Q: What does PBEsol give for Pbca-phase Hf0.5Zr0.5O2:Mg (Mg on 3.12% of cation sites) with compensating vacancies on 1.56% and further uncompensated vacancies on 1.56% of O sites (fully relaxed Zr16Hf15MgO62 supercell, one special quasi-random structure) (remark: not checked against measurements)?
A: The energy difference from the polar Pca2_1 phase, E − E(Pca2_1) is -8.9 meV per formula unit.